Simulation summary

When HfScZn2 (#225) is calculated with HSE06 hybrid DFT, the density of electronic states g(E) within roughly 0.2 eV on either side of the Fermi level is 0.554 states/eV per atom, the Fermi velocity averaged over the Fermi surface is 3.830 10⁵ m/s, the modulus of rigidity (Hill average) is 57.17 GPa, the modulus of elasticity (Hill average) is 143.3 GPa, the c11 is 135.9 GPa and the c12 is 77.36 GPa.
When NTi (#221) is calculated with DFT-LDA, the density of electronic states g(E) within roughly 0.2 eV on either side of the Fermi level is 0.772 states/eV per atom.
We ran r²SCAN+rVV10 on MgLaNiSi2 (I-4m2) (on the lattice of MgLaPdSi2) and found that its density of electronic states g(E) within roughly 0.2 eV on either side of the Fermi level is 0.300 states/eV per atom.
When As2NiScSr (#119) is calculated with r²SCAN+rVV10, the density of electronic states g(E) within roughly 0.2 eV on either side of the Fermi level is 0.630 states/eV per atom.
We ran rVV10 on ordered ReS1.5Te0.5 (#6) and found that its density of electronic states g(E) within roughly 0.2 eV on either side of the Fermi level is 0.323 states/eV per atom, its modulus of rigidity (Hill average) is 23.20 GPa, its modulus of elasticity (Hill average) is 60.45 GPa and its polycrystalline Poisson's ratio ν (Hill average) is 0.302.
When GaGd3O (#221) (-3.6% uniaxial strain along [001]) is calculated with DFT (PBEsol) (remark: not the ground state), the density of electronic states g(E) within roughly 0.2 eV on either side of the Fermi level is 0.963 states/eV per atom, the DOS spin polarization near E_F is -47.47 %, the largest single-site spin moment (m_max) is 6.901 μB, the strain energy per atom is 14.63 meV per atom and the tension-positive uniaxial stress is -6.554 GPa.
When D019 Ir3Mo (+2.4% biaxial strain in the (11-20) plane) is calculated with OFR2, the density of electronic states g(E) within roughly 0.2 eV on either side of the Fermi level is 0.644 states/eV per atom, the strain energy per atom is 36.04 meV per atom and the mean biaxial stress (tension positive) is 16.51 GPa.
In the lab, Mn4N (Pm-3m) at ambient pressure shows an ordered moment of 4 μB (for Mn, corner site). When antiperovskite Mn4N (Pm-3m) (at 3 GPa) is calculated with AM05 (remark: doubtful), the density of electronic states g(E) within roughly 0.2 eV on either side of the Fermi level is 0.977 states/eV per atom, the DOS spin polarization near E_F is 59.29 % and the largest single-site spin moment (m_max) is 2.923 μB.
We ran r2SCAN meta-GGA on CuSbSr (#187) and found that its density of electronic states g(E) within roughly 0.2 eV on either side of the Fermi level is 0.218 states/eV per atom, its Fermi velocity averaged over the Fermi surface is 3.681 10⁵ m/s, its direction-averaged Drude plasma frequency is 1.834 eV, its ab-plane unscreened plasma frequency is 2.036 eV, its intraband plasma frequency ω_p (E ∥ c) is 1.343 eV and its product of resistivity and electron mean free path, averaged over directions is 68.46 10⁻¹⁶ Ω m².
When AlLu (#221) (-0.8% uniaxial strain along [001]) is calculated with DFT (PBEsol), the density of electronic states g(E) within roughly 0.2 eV on either side of the Fermi level is 0.401 states/eV per atom, the Fermi velocity averaged over the Fermi surface is 6.361 10⁵ m/s, the strain energy per atom is 0.127 meV per atom and the tension-positive uniaxial stress is -0.274 GPa.
When BIn3N2P2 (#6) is calculated with rSCAN, the density of electronic states g(E) within roughly 0.2 eV on either side of the Fermi level is 0.061 states/eV per atom.
When Mn3Pb (#194) is calculated with PBEsol+SOC, the density of electronic states g(E) within roughly 0.2 eV on either side of the Fermi level is 1.369 states/eV per atom, the largest single-site spin moment (m_max) is 1.584 μB and the maximum absolute site-resolved orbital moment m_orb is 0.020 μB.